a single Rh adatom on Ta(100) by r2SCAN+rVV10 (remark: the program warned about an electronic state) -> nearest Ta neighbor distance in the transition-state geometry of the most favorable hop 2.35 Å, elevation above the unadsorbed surface's outermost atom at the activated state of the easiest hop 1.01 Å, QTAIM (Bader) charge at the saddle point of the lowest-barrier hop -1.15 e, adatom spin moment magnitude (Hirshfeld) at the lowest-barrier hopping saddle point 0.25 μ_B